HfTi2NbN4 (P4mm), arsenic-for-nitrogen substitution (next to 1 Hf, 4 Nb and 1 Ti), sublattice concentration 1/16 by r²SCAN => a 3.087 angstrom, lattice constant c 9.398 angstrom, average nearest-neighbor distance at the 6-coordinate dopant site 2.557 angstrom, per-atom volume change ΔV/V_0 7.334 %
stannite Cu2CdGeS4 by r²SCAN => a 5.498 angstrom, lattice constant c 10.47 angstrom, mass per unit volume 4.620 g/cm³, nearest-neighbor distance averaged over all atoms 2.300 angstrom, smallest interatomic separation 2.250 angstrom; vs measured: Cu2CdGeS4 (orthorhombic, Pmn21): density = 4.6 g/cm³ (from X-ray cell)
TaNi5 (Cmmm) by r²SCAN => a 3.594 angstrom, b 10.61 angstrom, lattice constant c 3.616 angstrom
monoclinic Cu2SiS3 (Cc), Mo substituting for Si, 1 in 6 by r²SCAN => a 6.324 angstrom, b 11.11 angstrom, lattice constant c 6.351 angstrom, average nearest-neighbor distance at the 4-coordinate dopant site 2.313 angstrom, per-atom volume change ΔV/V_0 1.168 %